{"compound": "BaPbN₂C₂S₂Cl₂", "space_group": "Pm, No. 6", "system": "-0.8% uniaxial strain parallel to [010]", "method": "PBEsol", "a [angstrom]": 5.734, "cell length b [angstrom]": 4.388, "unit-cell edge length c [angstrom]": 8.599, "density ρ [g/cm3]": 4.138, "average distance from each atom to its closest neighbor [angstrom]": 1.955, "min. S–1NN distance [angstrom]": 1.622}